{"compound": "AlGaInBSb4", "space_group": "Cm", "method": "PBE+SOC", "calculated bandgap [eV]": 0.0}
{"compound": "ordered GaP0.2As0.8", "space_group": "Cm", "system": "neutral P antisite on the As site (site 4 of 4), 30-atom host supercell", "observed": "GaP0.2As0.8 (alloy, F-43m): band gap 1.67 eV (polycrystal, 1e+17 carriers per cm³, 300 K, direct, electroreflectance)", "method": "HSE06@PBE", "calculated max. energy gap near E_F [eV]": 1.503, "calculated ε(lowest unoccupied) − ε(highest occupied) [eV]": 1.503}
{"compound": "ordered BiSbSe0.5S1.5Te", "system": "neutral Te-site vacancy (next to 2 Bi and 4 Sb) in a sheet, 20-atom host supercell", "method": "GGA-PBE", "thickness excluding van der Waals radii [Å]": 7.199, "average outward displacement of the defect's nearest neighbors [Å]": -0.121, "maximum host-atom displacement [Å]": 0.323}
{"compound": "In3Al2P5", "space_group": "I-4m2", "system": "(100) surface, 8.1 Å film", "method": "r²SCAN", "ionization potential [eV]": 5.6}
{"compound": "TaNbAsP", "space_group": "Imm2", "system": "(100) surface, 8.4 Å film", "method": "revPBE", "DOS within ~0.2 eV of E_F [states/eV per atom]": 0.613}
{"compound": "Ti4CN", "space_group": "I-4m2", "system": "(100) surface, slab thickness = 6.2 Å", "method": "GGA-PBEsol", "E_vac − E_F [eV]": 3.6}
{"compound": "Ba2SnTiO6", "space_group": "Amm2", "method": "GGA-PBEsol", "calculated max. energy gap near E_F [eV]": 2.276, "calculated ε(lowest unoccupied) − ε(highest occupied) [eV]": 2.276}
{"compound": "AgCo2", "space_group": "I4/mmm", "method": "PET-OMat-S (machine-learned potential)", "second-order elastic constant C44 [GPa]": 73.07, "Hill-averaged Poisson ratio": 0.320, "speed of sound (longitudinal, polycrystalline) [km s⁻¹]": 4.632, "shear sound speed (polycrystalline) [km s⁻¹]": 2.385, "Debye temperature Θ_D from the average sound velocity [K]": 335.9}